Simulation summary

[r²SCAN+rVV10] amorphous Ta2O5, one Kr atom, at one cell's bottleneck, in a ring of 6 Ta and 6 O atoms, centred 1.66 Å from the nearest atom of the undisturbed glass, closest contact Kr to O 2.50 Å, at the transition state (remark: a learned potential made the glass; bonds of the glass change; one of the path's saddles is unconfirmed, so the barrier may be too low): harmonic vibrational frequency of the guest's highest mode with the glass atoms frozen = 240 cm-1, ω_harm of the guest (2nd highest mode, fixed host) = 160 cm-1
[r²SCAN+rVV10] amorphous phase of GeSe2, one H2O molecule, single-cell bottleneck, center-to-nearest-atom distance 2.47 Å in the pristine glass, closest approach 2.38 Å between H and Se, evaluated at the transition state (remark: a learned potential made the glass; bonds of the glass change; a lower path may be missing; the top is approximate, as no saddle converged): harmonic vibrational frequency of the guest's highest mode with the glass atoms frozen = 3770 cm-1, ω_harm of the guest (2nd highest mode, fixed host) = 3580 cm-1, 3rd highest harmonic eigenfrequency of the guest with the glass immobilised = 1520 cm-1, harmonic wavenumber ν̃ of the 4th highest guest mode in a rigid glass matrix = 450 cm-1, harmonic wavenumber ν̃ of the 5th highest guest mode in a rigid glass matrix = 290 cm-1, harmonic wavenumber ν̃ of the 6th highest guest mode in a rigid glass matrix = 270 cm-1
[r²SCAN+rVV10] amorphous phase of TiSi2O6, one Xe atom, at rest in the lowest-energy site of one cell, centered 2.59 Å from the nearest atom of the pristine glass, shortest contact Xe–O 2.99 Å (remark: a learned potential made the glass; bonds of the glass change; counted from a lower form of the glass): harmonic vibrational frequency of the guest's highest mode with the glass atoms frozen = 120 cm-1, ω_harm of the guest (2nd highest mode, fixed host) = 80 cm-1, 3rd highest harmonic eigenfrequency of the guest with the glass immobilised = 40 cm-1
[r²SCAN+rVV10] amorphous phase of Nb2O5, one Kr atom, single-cell bottleneck, center-to-nearest-atom distance 1.54 Å in the pristine glass, closest approach 2.62 Å between Kr and O, evaluated at the transition state (remark: a learned potential made the glass; bonds of the glass change; the gas only turns or shifts at the saddle): harmonic vibrational frequency of the guest's highest mode with the glass atoms frozen = 190 cm-1, ω_harm of the guest (2nd highest mode, fixed host) = 120 cm-1
[r²SCAN+rVV10] amorphous phase of GeS2, one Xe atom, at rest in the lowest-energy site of one cell, centered 3.11 Å from the nearest atom of the pristine glass, shortest contact Xe–Ge 3.43 Å (remark: a learned potential made the glass): harmonic vibrational frequency of the guest's highest mode with the glass atoms frozen = 70 cm-1, ω_harm of the guest (2nd highest mode, fixed host) = 50 cm-1, 3rd highest harmonic eigenfrequency of the guest with the glass immobilised = 40 cm-1
[r²SCAN+rVV10] amorphous phase of InGaZnO4, one Ne atom, at rest in the lowest-energy site of one cell, centered 1.12 Å from the nearest atom of the pristine glass, shortest contact Ne–O 2.58 Å (remark: a learned potential made the glass; bonds of the glass change): harmonic vibrational frequency of the guest's highest mode with the glass atoms frozen = 220 cm-1, ω_harm of the guest (2nd highest mode, fixed host) = 150 cm-1, 3rd highest harmonic eigenfrequency of the guest with the glass immobilised = 100 cm-1
[r²SCAN+rVV10] organosilicate glass (SiCOH) with one methyl group to each Si (modelled as Si22C22O33H66), one NO molecule, at one cell's bottleneck, centred 1.68 Å from the nearest atom of the undisturbed glass, closest contact O to H 2.50 Å, at the transition state (remark: the glass is a bond-switching model; the search can miss sites where the gas takes an electron or reacts; what the saddle joins is unconfirmed; one of the path's saddles is unconfirmed, so the barrier may be too low; a lower path may be missing; the top is approximate, as no saddle converged): harmonic vibrational frequency of the guest's highest mode with the glass atoms frozen = 1990 cm-1, ω_harm of the guest (2nd highest mode, fixed host) = 180 cm-1, 3rd highest harmonic eigenfrequency of the guest with the glass immobilised = 140 cm-1, harmonic wavenumber ν̃ of the 4th highest guest mode in a rigid glass matrix = 130 cm-1, harmonic wavenumber ν̃ of the 5th highest guest mode in a rigid glass matrix = 100 cm-1
[r²SCAN+rVV10] amorphous phase of La2Si2O7, one N2 molecule, at rest in the lowest-energy site of one cell, centered 1.54 Å from the nearest atom of the pristine glass, shortest contact N–La 2.73 Å (remark: a learned potential made the glass; bonds of the glass change): harmonic vibrational frequency of the guest's highest mode with the glass atoms frozen = 2510 cm-1, ω_harm of the guest (2nd highest mode, fixed host) = 250 cm-1, 3rd highest harmonic eigenfrequency of the guest with the glass immobilised = 220 cm-1, harmonic wavenumber ν̃ of the 4th highest guest mode in a rigid glass matrix = 190 cm-1, harmonic wavenumber ν̃ of the 5th highest guest mode in a rigid glass matrix = 140 cm-1, harmonic wavenumber ν̃ of the 6th highest guest mode in a rigid glass matrix = 130 cm-1
[r²SCAN+rVV10] amorphous phase of Sc2O3, one Ne atom, at one cell's bottleneck, in a ring of 5 Sc and 5 O atoms, centred 1.52 Å from the nearest atom of the undisturbed glass, closest contact Ne to Sc 2.18 Å, at the transition state (remark: a learned potential made the glass; bonds of the glass change; one of the path's saddles is unconfirmed, so the barrier may be too low; a lower path may be missing): harmonic vibrational frequency of the guest's highest mode with the glass atoms frozen = 420 cm-1, ω_harm of the guest (2nd highest mode, fixed host) = 310 cm-1
[r²SCAN+rVV10] borosilicate glass (BSG) with 4 B atoms per 15 Si atoms (Si30B8O72 cell), one N2 molecule, at rest in the lowest-energy site of one cell, centered 3.52 Å from the nearest atom of the pristine glass, shortest contact N–O 3.24 Å (remark: the glass is a bond-switching model): harmonic vibrational frequency of the guest's highest mode with the glass atoms frozen = 2490 cm-1, ω_harm of the guest (2nd highest mode, fixed host) = 100 cm-1, 3rd highest harmonic eigenfrequency of the guest with the glass immobilised = 80 cm-1, harmonic wavenumber ν̃ of the 4th highest guest mode in a rigid glass matrix = 70 cm-1, harmonic wavenumber ν̃ of the 5th highest guest mode in a rigid glass matrix = 50 cm-1